{"formula": "Ba3ErNp2O9", "sg": "Cm", "xc": "r²SCAN", "remark": "4f levels left out", "calculated band-gap energy [eV]": 0.8}
{"formula": "Fe2P2O7", "sg": "P21/c", "xc": "r²SCAN+U", "calculated band-gap energy [eV]": 3.3}